Computed values

## monoclinic HfO2, pair made of La substituting for Hf and W substituting for Hf, charge 0, spin 1/2, about C1 symmetry, nucleus: Hf with 7 O at 2.04 to 2.22 Å, 3.38 Å from the atom with the most spin
HSE06 results
spin density integrated over the atom's Voronoi cell: 0.006 electrons
s contribution to the site's PAW-sphere spin magnetisation: 0.001 electrons
integrated d spin density inside the atomic PAW sphere: 0.005 electrons

## 4H-SiC, S substituting for Si, 4H polytype, charge -1, spin 1/2, on the quasi-cubic site of Si, about Cs symmetry, nucleus: C with 4 Si at 1.88 to 1.90 Å, 5.39 Å from the atom with the most spin, mean of 2 alike
r²SCAN on HSE06 geometries results
spin density integrated over the atom's Voronoi cell: 0.008 electrons